DFT results

We ran r²SCAN on an O atom (bonded to 1 In and 3 Zn at 1.93 to 2.32 Å) in amorphous indium-zinc oxide (1:5 In:Zn) (melt-quench model no. 6, without defects) (remark: such values missed their lab check; a learned potential made the glass) and found that its ¹⁷O quadrupolar coupling constant C_Q is 2.00 MHz and its electric field gradient asymmetry parameter is 0.36. When an O atom (bonded to 1 Ga and 3 Zn; 2.63 Å from the defect) at an O vacancy with one H 2.1 Å away (charge -1; as H on metal; the missing O was bonded to 1 Ga and 2 Zn; the metals nearest to the vacant site are Ga at 1.4 Å, Zn at 1.7 Å, Zn at 1.7 Å, Zn at 2.9 Å and Ga at 3.2 Å) in amorphous gallium-zinc oxide (1:5 Ga:Zn) is calculated with HSE06 on r²SCAN geometries (remark: such values missed their lab check; a learned potential made the glass; metals trap two of the electrons, and in HSE06 such forms are almost never as stable as charge +1), the ¹⁷O quadrupolar coupling constant C_Q is -3.67 MHz.